{"formula": "bare monoclinic HfO2(001)", "case": "surface Hf atom (bonded to 6 O; 0.9 Å below the adsorbate-free surface's top heavy atom) beside reacted MeOH (split into CH3O (on Hf) and H (on O)), coverage 0.95 per nm²", "xc": "r²SCAN ΔSCF on r²SCAN+rVV10 geometries", "remark": "its lab check passed, but had no case like this; the surface is metastable, as it has a lower form; its calibration, in a metal, may not carry over; other products may be lower; less sure for a transition metal in a compound", "Hf 4f7/2 core-level binding energy (CLBE, from the surface's pre-adsorption vacuum level, aligned to one measured peak) [eV]": 22.22}